The reaction SiH2Cl* + H* → SiH2* + HCl(g) (elimination from an adsorbed fragment; the group's Cl leaves with the other site's H, and its Si atom bonds to that site) at two neighbouring atoms of a step's edge (C-SiH2Cl and C-H) on H-precovered 4H-SiC(0001) surface with bilayer steps, bare only where the reaction needs open sites (periodic surface cell, 2.62 nm²) was studied in r2SCAN+rVV10 (remark: the reference surface relaxed to a lower form; the saddle covers only part of the step), where its change in activation barrier due to zero-point energy equals -0.15 eV. Within r2SCAN+rVV10, the reaction SiHCl3(g) → SiHCl2* + Cl* (dissociative adsorption) at the two atoms of one dimer (bare Si and bare Si) on Si(001)-(2×1) with all other surface sites capped by Br (periodic surface cell, 2.36 nm²) is found to have a zero-point vibrational contribution to the activation energy out of the adsorbed precursor state of -0.01 eV, a ZPE correction to the transition state energy, referenced to the separated reactants of 0.01 eV, a change in the pre-reaction adsorption energy on including ZPE of 0.02 eV and a zero-point vibrational contribution to the energy of reaction, with the separated reactants as the zero of energy and the product as the final state of 0.04 eV. Within r2SCAN+rVV10, the etch step (*O)3Si(CF3) + HCl(g) → (*O)3SiCl + CHF3(g) (HCl replacing CF3) on α-cristobalite SiO2 cut along the (101) plane and hydroxylated to 4.9 Q³ Si–OH groups per nm² (supercell cross-section 1.63 nm²) is found to have a barrier ZPE correction (referenced to the adsorbed initial state) of -0.03 eV, a zero-point energy correction to the TS energy with respect to the isolated reactants of 0.01 eV, a ZPE(adsorbed reactant state) − ZPE(separated reactants) of 0.05 eV and a zero-point energy correction to the reaction energy from separated reactants to separated products of 0.16 eV. The reaction PHC(CH3)3* → PH2* + CH2C(CH3)2(g) (β-hydride elimination; the group's β H atom goes to the P atom that bore the alkyl) at the two atoms of one dimer (Ge-PHC(CH3)3 and Ge-H) on germanium monolayer on silicon (001)-(2×1), hydrogen-passivated away from the reaction site (periodic surface cell, 2.36 nm²) was studied in r2SCAN+rVV10, where its change in activation barrier due to zero-point energy equals -0.17 eV and its zero-point energy correction to the reaction energy to the separated products equals -0.19 eV. Within r2SCAN+rVV10, the etch step SOCl2(g) → Cl (on 1 Ti) + SOCl (on 1 O and 1 Ti) (SOCl2 breaking its S-Cl bond) on bare rutile TiO2(110) (1.15 nm² cell) (remark: sensitive to the slab's thickness) is found to have a ZPE correction to Ea (from the adsorbed state) of -0.01 eV, a ZPE correction to the transition-state energy (vs. separated reactants) of 0.02 eV, a ZPE contribution to the adsorption energy of the unreacted adsorbed state of 0.03 eV and a difference in zero-point vibrational energy between the product and the separated reactants of 0.06 eV. The reaction H* + H* → H2(g) (recombinative desorption) at the two atoms of one dimer (Si-H and Si-H) on hydrogen-covered silicon (001)-2×1 surface with a single gallium atom in the nearest like top-layer site without a bond to the reaction site (no H on Ga, 2.36 nm² surface cell) was studied in r2SCAN+rVV10, where its change in activation barrier due to zero-point energy equals -0.10 eV and its zero-point energy correction to the reaction energy to the separated products equals -0.16 eV. The reaction O-MoF5* + H2O → O-MoF4(OH)* + HF (co-reactant's ligand exchange; following O-H* + MoF6 → O-MoF5* + HF; the grafted Mo is bonded to two O of the surface) on hydroxylated monoclinic HfO2(-111), with 2.3 terminal OH and 2.3 bridging OH per nm² (1.31 nm² cell) was studied in r2SCAN+rVV10 (remark: the reference surface relaxed to a lower form), where its zero-point vibrational contribution to the activation energy out of the adsorbed precursor state equals -0.05 eV, its ZPE correction to the transition state energy, referenced to the separated reactants equals 0.06 eV, its change in the pre-reaction adsorption energy on including ZPE equals 0.11 eV and its zero-point energy correction to the reaction energy from the separated reactants to the separated products equals -0.01 eV. The reaction Si2H6(g) + H* → SiH3* + SiH4(g) (exchange with a surface group; the molecule's Si atom gives one of its own H atoms to the leaving group, and takes the surface's) at a surface Ge atom on Ge(110):H (periodic surface cell, 1.36 nm²) was studied in r2SCAN+rVV10, where its zero-point vibrational contribution to the activation energy out of the adsorbed precursor state equals -0.07 eV, its ZPE correction to the transition state energy, referenced to the separated reactants equals -0.05 eV, its change in the pre-reaction adsorption energy on including ZPE equals 0.03 eV and its zero-point energy correction to the reaction energy from the separated reactants to the separated products equals 0.00 eV.